Simulation summary

crystal	symmetry	system	functional	remark	surface formation energy [J/m^2]	expt.
(1 1 0)-oriented zinc telluride surface	F-43m	thickness t = 4.3 Å	optB86b-vdW	doubtful: it includes the strain energy of another functional's geometry	0.4	surface energy 0.56 J/m² ((110) face, fracture energy, fracture experiments)
ZrCrB	P4/nmm	(001) surface, 20.1 Å film	DFT (r2SCAN)	-	1.8	-